Computed values

We ran DFT (r2SCAN) on HfTiNb2 (F-43m) and found that its theoretical density is 9.02 g/cm³, its energy above the convex hull of competing phases is 79 meV/atom, its cohesive energy is 5.90 eV per atom and its total density of states (TDOS) at E$_F$ is 1.19 per eV per atom.

When Zn4SeS3 (I-42m) (temperature: 300) is calculated with DFT (r2SCAN), the c-axis phonon thermal conductivity κ$_{ph}$ at room temperature (Boltzmann transport equation, r²SCAN meta-GGA) is 23.75 W/(m·K).

We ran DFT (r2SCAN) on cubic Pt$_2$TiZr$_3$N (#227) and found that its magnetization M is 0.00 Bohr magnetons per atom.

We ran DFT (r2SCAN) on Ag3Au3In (R3) and found that its mean atomic volume is 18.0 A^3/atom.

We ran r2SCAN+U on hexagonal Ni$_4$NaO$_8$ (#194) and found that its enthalpy of formation is -0.95 eV per atom.

We ran r2SCAN, static, by perturbation theory on trigonal HfMgSb$_2$F$_{12}$ (#143) and found that its zero-frequency second-order non-linear optical coefficient d of the powder is 1.59 pm/V and its max. static d$_{eff}$ (all polarizations parallel) is 2.18 pm/V.

We ran DFT (r2SCAN) on the (0001) surface of Zr4BeB7 (P-6m2) and found that its surface energy γ is 3.39 J m⁻².

When the (010) surface of Na3Mg3Sc3TeSe8 (Cm) is calculated with DFT (r2SCAN), the surface energy γ is 0.63 J m⁻².